{"formula": "OH on a-HfO2 with 6.7 F per nm²", "case": "non-dissociative adsorption, θ = 0.84 nm⁻²", "xc": "r²SCAN+rVV10", "remark": "one small patch, and a learned potential made the glass; the surface is metastable, as it has a lower form; a bond of the surface opens", "minimum O-Hf distance between adsorbate O and surface Hf [angstrom]": 2.15, "largest change in d(O–H) from the free to the adsorbed molecule [angstrom]": -0.012}